Simulation summary

1. titanium (space group P63/mmc), N atoms randomly occupying interstitial sites, N_defects/N_sites = 6.2/100: GGA-PBEsol typical distance from N to the nearest N 3.36 Å, typical distance from N to the nearest Ti 2.04 Å, typical distance from Ti to the nearest Ti 2.83 Å
2. ruthenium aluminide (space group Pm-3m), N atoms randomly occupying interstitial sites, N_defects/N_sites = 6.1/100: GGA-PBEsol typical distance from N to the nearest N 3.85 Å, typical distance from N to the nearest Al 1.84 Å, typical distance from N to the nearest Ru 2.08 Å, typical distance from Al to the nearest Al 2.92 Å, typical distance from Al to the nearest Ru 2.55 Å, typical distance from Ru to the nearest Ru 2.94 Å
3. Ru (space group P63/mmc), randomly placed interstitial N atoms, 3.1 per 100 lattice sites: GGA-PBEsol typical distance from N to the nearest N 5.06 Å, typical distance from N to the nearest Ru 1.99 Å, typical distance from Ru to the nearest Ru 2.60 Å
4. amorphous Mo30Si45N25, melt-quenched: GGA-PBEsol (remark: a learned potential made the glass) typical distance from N to the nearest N 2.65 Å, typical distance from N to the nearest Mo 2.17 Å, typical distance from N to the nearest Si 1.74 Å, typical distance from Mo to the nearest Mo 2.77 Å, typical distance from Mo to the nearest Si 2.47 Å, typical distance from Si to the nearest Si 2.53 Å
5. amorphous Ru80N20, melt-quenched: GGA-PBEsol (remark: a learned potential made the glass) typical distance from N to the nearest N 2.78 Å, typical distance from N to the nearest Ru 1.95 Å, typical distance from Ru to the nearest Ru 2.54 Å
6. hafnium nitride (space group Fm-3m), randomly distributed N vacancies, 2.9 defects per 100 lattice sites, i.e. 6% of the N sublattice: GGA-PBEsol typical distance from N to the nearest N 3.16 Å, typical distance from N to the nearest Hf 2.23 Å, typical distance from Hf to the nearest Hf 3.14 Å
7. CoSi (space group P213), randomly placed interstitial N atoms, 3.1 per 100 lattice sites: GGA-PBEsol typical distance from N to the nearest N 4.42 Å, typical distance from N to the nearest Co 1.82 Å, typical distance from N to the nearest Si 1.71 Å, typical distance from Co to the nearest Co 2.68 Å, typical distance from Co to the nearest Si 2.29 Å, typical distance from Si to the nearest Si 2.68 Å
8. molybdenum disilicide (space group I4/mmm), N atoms randomly occupying interstitial sites, N_defects/N_sites = 12.2/100: GGA-PBEsol (remark: not fully relaxed) typical distance from N to the nearest N 2.68 Å, typical distance from N to the nearest Mo 2.08 Å, typical distance from N to the nearest Si 1.77 Å, typical distance from Mo to the nearest Mo 3.10 Å, typical distance from Mo to the nearest Si 2.50 Å, typical distance from Si to the nearest Si 2.55 Å
9. titanium carbide (space group Fm-3m), randomly distributed substitutional N on C sites, 12.0 defects per 100 lattice sites, i.e. 24% of the C sublattice: GGA-PBEsol typical distance from N to the nearest N 3.00 Å, typical distance from N to the nearest C 3.00 Å, typical distance from N to the nearest Ti 2.13 Å, typical distance from C to the nearest C 3.01 Å, typical distance from C to the nearest Ti 2.13 Å, typical distance from Ti to the nearest Ti 3.01 Å
10. dimolybdenum nitride (space group I41/amd), randomly distributed Mo vacancies, 12.0 defects per 100 lattice sites, i.e. 18% of the Mo sublattice: GGA-PBEsol (remark: the perfect host distorts too; even the perfect host changes shape in PBEsol, so it may not keep this structure) typical distance from N to the nearest N 2.78 Å, typical distance from N to the nearest Mo 2.03 Å, typical distance from Mo to the nearest Mo 2.72 Å
11. Co (space group P63/mmc), randomly placed interstitial N atoms, 3.1 per 100 lattice sites, begun with parallel moments: GGA-PBEsol typical distance from N to the nearest N 4.85 Å, typical distance from N to the nearest Co 1.82 Å, typical distance from Co to the nearest Co 2.41 Å
12. amorphous phase of Ta30Al45N25, amorphized by a melt-quench cycle: GGA-PBEsol (remark: a learned potential made the glass) typical distance from N to the nearest N 2.74 Å, typical distance from N to the nearest Ta 2.08 Å, typical distance from N to the nearest Al 1.92 Å, typical distance from Ta to the nearest Ta 2.84 Å, typical distance from Ta to the nearest Al 2.74 Å, typical distance from Al to the nearest Al 2.63 Å